Li2As (P-62c) by r2SCAN → minimum As–As interatomic distance 2.58 angstrom, minimum Li–As interatomic distance 2.60 angstrom
orthorhombic LaMgInSe₃ (Cmcm, orthorhombic) by r2SCAN+rVV10 (remark: elastically unstable) → 44 component of the elastic stiffness tensor in Voigt notation -2.0 GPa, 55 component of the elastic stiffness tensor in Voigt notation 26.4 GPa, 66 component of the elastic stiffness tensor in Voigt notation 16.5 GPa
orthorhombic rubidium tetraselenotungstate (Pnma, orthorhombic) by r2SCAN+rVV10 shifted to the HSE06 gap → calculated onset–gap separation (E_onset − E_gap) 0.19 eV, direct-transition absorption onset at α = 10 × 10⁴ cm⁻¹ 2.45 eV, direct absorption coefficient at 589 nm 0.21 per μm, limiting efficiency of a 0.5-micrometre-thick solar cell based on the direct absorption spectrum 17.6 %
rhombohedral TlTbTe₂ (R3̄m, rhombohedral) by r2SCAN+rVV10 shifted to the HSE06 gap → n_⊥c (λ = 589 nm) 3.41, n (E ∥ c, λ = 589 nm) 3.48
trigonal Pt₂RhTe₆ (P3̄1m, trigonal) by r2SCAN+rVV10 → number of 5d electrons per platinum atom in filled states 8.8, occupied Pt 5d band centre relative to E_F -4.12 eV, number of 4d electrons per rhodium atom in filled states 8.3, occupied Rh 4d band centre relative to E_F -2.84 eV, number of 5s electrons per tellurium atom in filled states 1.9, occupied Te 5s band centre relative to E_F -11.79 eV
monoclinic LiSr₂TcN₄ (P2₁/m, monoclinic) by r2SCAN → mean atomic volume 14.7 Å³/atom
YNi4B (P6/mmm) by r2SCAN → mean atomic volume 12.2 Å³/atom
monoclinic Li₄BiGaO₆ (C2, monoclinic) by HSE06 → calculated bandgap 3.76 eV